Simulation summary

At the SCAN level, orthorhombic Hg5 S3 Se1 Te1 in #44 (remark: doubtful: it includes the strain energy of another functional's geometry) shows an energy of formation of -0.15 eV per atom. According to DFT-PBEsol, trigonal Ni2 Pd1 in #164 has an energy of formation of 0.08 eV per atom. At the DFT-PBEsol level, rhombohedral C5 Nb3 Ti1 W1 in #160 shows an energy of formation of -0.55 eV per atom. At the DFT-PBEsol level, orthorhombic Au3 In1 O2 in #51 shows an energy of formation of -0.08 eV per atom. At the DFT (LDA) level, triclinic Ag2 As2 Hg1 Mg1 S6 in #1 shows an energy of formation of -0.42 eV per atom. At the DFT-PBE level, CdSnSSe in R3m shows an energy of formation of -0.45 eV per atom. At the DFT (LDA) level, Co2GeSi in P4/mmm shows an energy of formation of -0.36 eV per atom. At the vdW-DF-cx level, KLaIrO4 in I4mm shows an energy of formation of -2.08 eV per atom. According to vdW-DF-C09, trigonal Na1 S2 in #164 (remark: doubtful: it includes the strain energy of another functional's geometry) has an energy of formation of -0.06 eV per atom. As measured, Na2S4 (I-42d) has a formation enthalpy of -410 kJ/mol, or -0.71 eV/atom (298.15 K). At the SevenNet-l3i5+D3(BJ) (machine-learned potential) level, rhombohedral Ba1 Mg1 O1 Te1 in #160 shows an energy of formation of -1.61 eV per atom. At the SCAN level, rhombohedral Ag1 Au1 in #166 (started as R-3m) (remark: doubtful: it includes the strain energy of another functional's geometry) shows an energy of formation of -0.03 eV per atom. Experimentally, Ag0.5Au0.5 (alloy, Fm-3m) has a formation enthalpy of -0.95 kcal/mol (solid solution). At the DFT-PBE level, tetragonal As1 Mn2 Ti1 in #141 shows an energy of formation of -0.50 eV per atom.